formula  space group  method  result
MnIn2Se3S  P1, no. 1  r2SCAN+rVV10  rms displacement along one axis at 0 K (Mn) 0.052 Å; rms displacement along one axis at 0 K (In) 0.043 Å; rms displacement along one axis at 0 K (Se) 0.046 Å; rms displacement along one axis at 0 K (S) 0.056 Å
InSbSe  Cm, no. 8  r2SCAN+rVV10  rms displacement along one axis at 0 K (In) 0.044 Å; rms displacement along one axis at 0 K (Sb) 0.047 Å; rms displacement along one axis at 0 K (Se) 0.046 Å